Computed values

Ga₃Al₂NP₄ [R3m] by GGA-PBEsol -> enthalpy of formation -0.40 eV/atom
ordered Sc₀.₅In₀.₅N [R-3m], [0001] axis strained uniaxially by +1.5% by r²SCAN -> lowest zone-centre optic mode frequency (negative when imaginary) 130.5 cm-1, mean high-frequency relative permittivity 8.181, static refractive index n(0) averaged over directions 2.860, extraordinary minus ordinary refractive index -0.035
HfV3Si4 [Pm] by PET-OMAD-S (machine-learned potential) (remark: without LO-TO splitting) -> highest optical phonon frequency at Γ 475 cm-1
SiPCl [P1], [001] axis strained uniaxially by -0.8% by PBEsol+D3 -> calculated band-gap energy 0.74 eV